First-principles data

According to LAK on r2SCAN geometries, an O atom (bonded to 3 Ga; 3.51 Å from the defect) at an O vacancy holding one H (charge +1; as H on metal; the missing O was bonded to 3 Ga; nearest metals Ga at 2.0 Å, Ga at 2.0 Å, Ga at 2.2 Å, Ga at 3.1 Å and Ga at 3.3 Å) in amorphous Ga2O3 (remark: such values missed their lab check; a learned potential made the glass) has a NQCC C_Q for ¹⁷O of 5.61 MHz. According to r²SCAN, an O atom (bonded to 2 In, 1 Ga and 1 Zn; 3.24 Å from the defect) at an O vacancy holding one H (charge -1; as H on metal; the missing O was bonded to 1 In and 2 Ga; nearest metals Ga at 1.7 Å, Ga at 1.8 Å, In at 2.4 Å, Zn at 2.8 Å and Zn at 3.2 Å) in InGaZnO4 (amorphous) (remark: such values missed their lab check; a learned potential made the glass; metals trap two of the electrons, and in HSE06 such forms are almost never as stable as charge +1) has a NQCC C_Q for ¹⁷O of -1.69 MHz and an asymmetry ηQ of the quadrupole coupling tensor of 0.12. At the r²SCAN level, an O atom (bonded to 1 In and 2 Ga; 3.10 Å from the defect) at an O vacancy (charge +2; the missing O was bonded to 2 Ga and 1 Zn; nearest metals Zn at 2.0 Å, Ga at 2.3 Å, Ga at 2.6 Å, In at 3.0 Å and Ga at 3.7 Å) in amorphous InGaZnO_x (In/Ga/Zn molar ratio 1/4/1) (remark: such values missed their lab check; a learned potential made the glass; includes a lasting rearrangement of the glass) shows a NQCC C_Q for ¹⁷O of 6.32 MHz and an asymmetry ηQ of the quadrupole coupling tensor of 0.45. According to LAK on r2SCAN geometries, an O atom (bonded to 2 In and 1 Zn; 3.28 Å from the defect) at two interstitial H from a split H2 (charge 0; as one H on metal and a hydroxyl; the metals nearest to either H are Zn at 1.7 Å, Zn at 1.7 Å, Zn at 2.3 Å, Zn at 2.4 Å and Zn at 2.6 Å) in amorphous In-Zn oxide (In:Zn = 1:5) (remark: such values missed their lab check; a learned potential made the glass) has a NQCC C_Q for ¹⁷O of 4.44 MHz. According to HSE06 on r2SCAN geometries, an O atom (bonded to 3 Ga; 3.68 Å from the defect) at interstitial H (charge -1; as a hydroxyl; nearest metals Ga at 2.3 Å, Ga at 2.6 Å, In at 2.7 Å, Ga at 2.8 Å and Ga at 3.1 Å) in amorphous In-Ga mixed oxide with a molar In-to-Ga ratio of 1:5 (remark: such values missed their lab check; a learned potential made the glass; metals trap two of the electrons, and in HSE06 such forms are almost never as stable as charge +1) has a NQCC C_Q for ¹⁷O of 5.32 MHz. At the r²SCAN level, an O atom (bonded to 2 In and 2 Ga; to 1 In and 2 Ga without the defect; 3.30 Å from the defect) at an O vacancy with one H 2.8 Å away (charge -1; as H on metal; the missing O was bonded to 2 In and 2 Ga; the metals nearest to the vacant site are In at 1.8 Å, Ga at 1.9 Å, In at 2.2 Å, Ga at 2.5 Å and Ga at 3.6 Å) in amorphous In-Ga oxide (In:Ga = 2:1) (remark: such values missed their lab check; a learned potential made the glass; metals trap two of the electrons, and in HSE06 such forms are almost never as stable as charge +1; includes a lasting rearrangement of the glass) shows a NQCC C_Q for ¹⁷O of 1.91 MHz and an asymmetry ηQ of the quadrupole coupling tensor of 0.61. According to LAK on r2SCAN geometries, an O atom (bonded to 2 Ga and 1 Zn; 1.61 Å from the defect) at an O vacancy (charge +2; the missing O was bonded to 3 Ga; nearest metals Ga at 1.5 Å, Ga at 2.0 Å, Ga at 2.8 Å, Ga at 3.0 Å and Ga at 3.4 Å) in amorphous Ga-Zn mixed oxide with a molar Ga-to-Zn ratio of 5:1 (remark: such values missed their lab check; a learned potential made the glass) has a NQCC C_Q for ¹⁷O of 5.82 MHz. According to HSE06 on r2SCAN geometries, an O atom (bonded to 3 Ga; 2.90 Å from the defect) at an O vacancy holding one H (charge -1; as H on metal; the missing O was bonded to 1 In and 2 Ga; nearest metals Ga at 1.8 Å, In at 2.1 Å, Ga at 2.4 Å, In at 3.0 Å and Ga at 3.6 Å) in amorphous In-Ga oxide (In:Ga = 1:2) (remark: such values missed their lab check; a learned potential made the glass; it may ionize in a larger cell; metals trap two of the electrons, and in HSE06 such forms are almost never as stable as charge +1) has a NQCC C_Q for ¹⁷O of 5.23 MHz. According to LAK on r2SCAN geometries, an O atom (bonded to 2 In and 1 Zn at 1.90 to 2.07 Å) in amorphous In-Zn oxide (In:Zn = 2:1) (defect-free, quenched sample 5) (remark: such values missed their lab check; a learned potential made the glass) has a NQCC C_Q for ¹⁷O of 5.25 MHz. According to r2SCAN with semicore states, an O atom (bonded to 2 In and 1 Ga at 1.82 to 2.21 Å) in amorphous In-Ga-Zn oxide (In:Ga:Zn = 2:3:1) (defect-free, quenched sample 6) (remark: such values missed their lab check; a learned potential made the glass) has a NQCC C_Q for ¹⁷O of 5.31 MHz. At the LAK on r2SCAN geometries level, an O atom (bonded to 1 In, 1 Ga and 2 Zn at 1.86 to 2.44 Å) in amorphous In-Ga-Zn oxide (In:Ga:Zn = 3:2:1) (defect-free, quenched sample 7) (remark: such values missed their lab check; a learned potential made the glass) shows a NQCC C_Q for ¹⁷O of -1.56 MHz. At the HSE06 on r2SCAN geometries level, an O atom (bonded to 3 In and 1 Ga; 3.66 Å from the defect) (the lower in coupling of 2 such) at an O vacancy (charge +2; the missing O was bonded to 4 In; nearest metals In at 2.2 Å, In at 2.6 Å, In at 2.7 Å, In at 3.1 Å and In at 3.6 Å) in amorphous InGaZnO_x (In/Ga/Zn molar ratio 3/1/1) (remark: such values missed their lab check; a learned potential made the glass) shows a NQCC C_Q for ¹⁷O of -2.36 MHz. According to LAK on r2SCAN geometries, an O atom (bonded to 2 Ga and 1 Zn; 3.35 Å from the defect) at interstitial H (charge +1; as a hydroxyl; nearest metals Ga at 2.4 Å, Zn at 2.5 Å, Ga at 2.6 Å, Zn at 3.1 Å and Zn at 3.1 Å) in amorphous Ga-Zn mixed oxide with a molar Ga-to-Zn ratio of 1:1 (remark: such values missed their lab check; a learned potential made the glass; includes a lasting rearrangement of the glass) has a NQCC C_Q for ¹⁷O of 4.45 MHz. According to HSE06 on r2SCAN geometries, an O atom (bonded to 1 In and 3 Zn; 3.20 Å from the defect) at an O vacancy (charge 0; the missing O was bonded to 4 Zn; nearest metals Zn at 1.6 Å, Zn at 1.7 Å, Zn at 1.8 Å, Zn at 1.8 Å and Ga at 3.5 Å) in amorphous InGaZnO_x (In/Ga/Zn molar ratio 1/1/4) (remark: such values missed their lab check; a learned potential made the glass) has a NQCC C_Q for ¹⁷O of -2.17 MHz. According to HSE06 on r2SCAN geometries, an O atom (bonded to 1 Ga and 2 Zn; 2.38 Å from the defect) at an O vacancy (charge +2; the missing O was bonded to 2 Ga and 1 Zn; nearest metals Ga at 1.8 Å, Zn at 1.9 Å, Ga at 2.7 Å, In at 3.1 Å and Zn at 3.1 Å) in amorphous InGaZnO_x (In/Ga/Zn molar ratio 1/3/6) (remark: such values missed their lab check; a learned potential made the glass) has a NQCC C_Q for ¹⁷O of -4.51 MHz. At the LAK on r2SCAN geometries level, an O atom (bonded to 4 Zn; 3.82 Å from the defect) at an O vacancy (charge +2; the missing O was bonded to 4 Zn; nearest metals Zn at 2.1 Å, Zn at 2.6 Å, Zn at 2.7 Å, Zn at 2.8 Å and Zn at 3.4 Å) in amorphous Ga-Zn mixed oxide with a molar Ga-to-Zn ratio of 1:5 (remark: such values missed their lab check; a learned potential made the glass) shows a NQCC C_Q for ¹⁷O of -2.87 MHz. At the r²SCAN level, an O atom (bonded to 1 In and 3 Zn; 2.53 Å from the defect) at interstitial H (charge -1; as H on metal; nearest metals Zn at 1.8 Å, In at 2.0 Å, In at 2.1 Å, Zn at 2.9 Å and Zn at 2.9 Å) in amorphous In-Zn mixed oxide with a molar In-to-Zn ratio of 1:2 (remark: such values missed their lab check; a learned potential made the glass; usually not the lowest form at this charge; includes a lasting rearrangement of the glass) shows a NQCC C_Q for ¹⁷O of -3.02 MHz and an asymmetry ηQ of the quadrupole coupling tensor of 0.85. According to HSE06 on r2SCAN geometries, an O atom (bonded to 4 In; 3.33 Å from the defect) at an O vacancy (charge 0; the missing O was bonded to 4 In; nearest metals In at 1.7 Å, In at 2.2 Å, In at 2.3 Å, In at 2.6 Å and In at 3.8 Å) in In2O3 (amorphous) (remark: such values missed their lab check; a learned potential made the glass; it may ionize in a larger cell; includes a lasting rearrangement of the glass) has a NQCC C_Q for ¹⁷O of 1.82 MHz. At the LAK on r2SCAN geometries level, an O atom (bonded to 2 In and 2 Zn; to 1 In and 3 Zn without the defect; 2.99 Å from the defect) at interstitial H (charge +1; as a hydroxyl; nearest metals Zn at 2.3 Å, Zn at 2.5 Å, In at 2.6 Å, In at 2.9 Å and Zn at 2.9 Å) in amorphous In-Zn mixed oxide with a molar In-to-Zn ratio of 1:3 (remark: such values missed their lab check; a learned potential made the glass; includes a lasting rearrangement of the glass) shows a NQCC C_Q for ¹⁷O of -1.53 MHz. According to r²SCAN, an O atom (bonded to 1 In, 1 Ga and 2 Zn; to 1 In, 1 Ga and 1 Zn without the defect; 2.80 Å from the defect) at interstitial H (charge +1; as a hydroxyl; nearest metals Zn at 2.4 Å, Zn at 2.4 Å, Zn at 2.5 Å, In at 2.7 Å and Zn at 2.8 Å) in amorphous InGaZnO_x (In/Ga/Zn molar ratio 1/1/2) (remark: such values missed their lab check; a learned potential made the glass; includes a lasting rearrangement of the glass) has a NQCC C_Q for ¹⁷O of 2.06 MHz and an asymmetry ηQ of the quadrupole coupling tensor of 0.89. According to r²SCAN, an O atom (of a hydroxyl; neighbours Ga at 1.88 Å (which has 4 O), Ga at 2.04 Å (3 O); H at 0.972 Å; 0.97 Å from the defect) at interstitial H (charge -1; as a hydroxyl; nearest metals Ga at 2.4 Å, Ga at 2.5 Å, In at 3.1 Å, Ga at 3.3 Å and Ga at 3.3 Å) in amorphous InGaZnO_x (In/Ga/Zn molar ratio 1/2/1) (remark: such values missed their lab check; a learned potential made the glass; metals trap two of the electrons, and in HSE06 such forms are almost never as stable as charge +1; includes a lasting rearrangement of the glass) has a NQCC C_Q for ¹⁷O of -6.14 MHz and an asymmetry ηQ of the quadrupole coupling tensor of 0.84. At the r²SCAN level, an O atom (bonded to 3 Ga; 1.64 Å from the defect) at interstitial H (charge -1; as a hydroxyl; nearest metals Zn at 2.3 Å, Ga at 2.4 Å, Ga at 2.5 Å, Ga at 2.7 Å and Ga at 2.8 Å) in amorphous Ga-Zn oxide (Ga:Zn = 2:1) (remark: such values missed their lab check; a learned potential made the glass; metals trap two of the electrons; includes a lasting rearrangement of the glass) shows a NQCC C_Q for ¹⁷O of 4.59 MHz and an asymmetry ηQ of the quadrupole coupling tensor of 0.36. At the HSE06 on r2SCAN geometries level, an O atom (bonded to 4 Zn; 3.12 Å from the defect) at an O vacancy (charge 0; the missing O was bonded to 1 In, 1 Ga and 2 Zn; nearest metals Zn at 1.6 Å, Zn at 1.6 Å, In at 2.0 Å, Ga at 2.3 Å and Zn at 3.3 Å) in amorphous InGaZnO_x (In/Ga/Zn molar ratio 2/1/3) (remark: such values missed their lab check; a learned potential made the glass) shows a NQCC C_Q for ¹⁷O of -2.96 MHz. At the r²SCAN level, an O atom (neighbours Zn at 1.95 Å (which has 4 O), Zn at 1.98 Å (4 O), In at 2.13 Å (5 O), Zn at 2.21 Å (4 O); 2.35 Å from the defect) at an O vacancy (charge +2; the missing O was bonded to 2 In and 2 Zn; nearest metals In at 2.2 Å, Zn at 2.5 Å, Zn at 2.5 Å, Zn at 2.9 Å and Zn at 3.2 Å) in amorphous In-Ga-Zn oxide (In:Ga:Zn = 5:1:6) (remark: such values missed their lab check; a learned potential made the glass; includes a lasting rearrangement of the glass) shows a NQCC C_Q for ¹⁷O of 2.07 MHz and an asymmetry ηQ of the quadrupole coupling tensor of 0.59. At the HSE06 on r2SCAN geometries level, an O atom (bonded to 2 In, 1 Ga and 1 Zn; 3.63 Å from the defect) at interstitial H (charge -1; as a hydroxyl; nearest metals Zn at 2.4 Å, In at 2.5 Å, Zn at 2.6 Å, Zn at 3.0 Å and In at 3.0 Å) in amorphous InGaZnO_x (In/Ga/Zn molar ratio 2/1/2) (remark: such values missed their lab check; a learned potential made the glass; it may ionize in a larger cell; metals trap two of the electrons, and in HSE06 such forms are almost never as stable as charge +1; includes a lasting rearrangement of the glass) shows a NQCC C_Q for ¹⁷O of 2.67 MHz.